YSc2Ni intermetallic (Immm, no. 71) | r²SCAN | DOS(EF) 1.12 per eV per atom
La2RuZn16 intermetallic (R3m, no. 160) | r²SCAN | DOS(EF) 0.40 per eV per atom
MgNb2Ru5B2 (P4/mbm) | r²SCAN | DOS(EF) 0.54 per eV per atom
Pt5Ga3 intermetallic (Cmmm, no. 65) | r²SCAN | DOS(EF) 0.31 per eV per atom
PdAgAuAl intermetallic (P4mm, no. 99) | r²SCAN | DOS(EF) 0.28 per eV per atom
ZrCu3Al2 (P6/mmm) | r²SCAN | DOS(EF) 0.47 per eV per atom
Fe2Ni3Rh (Cmmm) | r²SCAN | DOS(EF) 0.62 per eV per atom
rubidium palladium tin bromide Rb2PdSnBr6 (Fm-3m, no. 225) | r2SCAN+rVV10 | DOS(EF) 0.19 per eV per atom
ScMg3Ag (Pnma) | r²SCAN | DOS(EF) 0.61 per eV per atom
GaAl3 intermetallic (Pmmm, no. 47) | r²SCAN | DOS(EF) 0.38 per eV per atom
AgGa6Al12 intermetallic (R-3, no. 148) | r²SCAN | DOS(EF) 0.37 per eV per atom
magnesium rhodium silicide Mg2RhSi2 (C2/m, no. 12) | r²SCAN | DOS(EF) 0.26 per eV per atom